Compound, Symmetry, System, Method, Remark, Result
monoclinic Cu₂GeO₃, "Cc, monoclinic", "(010)-oriented surface, 15.9 Å thick", vdW-DF2, doubtful: it includes the strain energy of another functional's geometry, surface energy σ 0.8 J/m2
Y6Al2C, -, "(111) film, about 11 Å thick (on the ordered crystal's own axes), with Ga for the outermost Al", PBEsol, -, average nearest-neighbor distance ⟨dNN⟩ 2.566 Å; height difference Δz between the highest and lowest atoms 8.391 Å; distance from a substituent to the closest unsubstituted atom of the slab 3.121 Å
triclinic Sc₉SbGe₆, "P1, triclinic", dopant pair: middle, HSE06, -, electronic density of states near the Fermi level (within about 0.4 eV) 0.434 states/eV per atom
orthorhombic titanium cobalt nickel silicide (Ti₂CoNiSi₂), "Pmc2₁, orthorhombic", -, r²SCAN, -, E_form -0.8 eV/atom
monoclinic Sn₂Mg₂PAs₃, "C2, monoclinic", -, DSH, -, computed largest energy gap near the Fermi level 1.604 eV; computed ε(lowest unoccupied) − ε(highest occupied) 1.604 eV
tetragonal ordered Ca₃Ga₀.₅Al₀.₅, "I4/mmm, tetragonal", "(100)-oriented surface, 10.5 Å thick", r²SCAN, -, electronic density of states near the Fermi level (within about 0.2 eV) 0.759 states/eV per atom
monoclinic Ga₆PAs₂Sb₃, "Cm, monoclinic", "neutral point defect Va_Ga (next to 2 As and 2 Sb), 36-site supercell", HSE06, doubtful, net spin magnetisation per cell 0.249 μB; largest atomic spin magnetic moment 0.025 μB
monoclinic hafnium zirconium oxide (HfZrO), "P2₁/c, monoclinic", -, r²SCAN, -, lattice parameter a 5.557 Å; b-axis length 5.156 Å; unit cell dimension c 6.520 Å
W3CrB4, Imm2, "(100) surface, 6.1 Å film", HSE06, -, electronic density of states near the Fermi level (within about 0.2 eV) 0.362 states/eV per atom
tetragonal Y-Au-Zn compound Y₃Au₂Zn, "P4/mmm, tetragonal", "(110)-oriented surface, 10.1 Å thick", r²SCAN, -, work function φ 3.4 eV
orthorhombic tungsten vanadium oxide (WVO₄), "Pmn2₁, orthorhombic", -, r²SCAN, doubtful, smallest interatomic separation 1.828 Å
monoclinic iridium tin sulfide (IrSnS₄), "C2/m, monoclinic", "2D sheet, 2 monolayers", HSE06+D3(BJ), -, work function φ 6.8 eV
monoclinic Rh-Ru compound RhRu₆, "C2/m, monoclinic", -, PBEsol, -, average volume per atom 13 A^3/atom
orthorhombic Au-Cu-In compound Au₃Cu₂In, "Cmmm, orthorhombic", -, WC, -, electronic density of states near the Fermi level (within about 0.4 eV) 0.289 states/eV per atom
monoclinic Rh-Al compound Rh₇Al₃, "C2/m, monoclinic", "(100)-oriented surface, 12.8 Å thick", r²SCAN, -, work function φ 4.7 eV
Ni5Cu4, I4/mmm, "(001) surface, 5.2 Å film", MACE-MPA-0 (machine-learned potential), -, surface energy σ 1.9 J/m2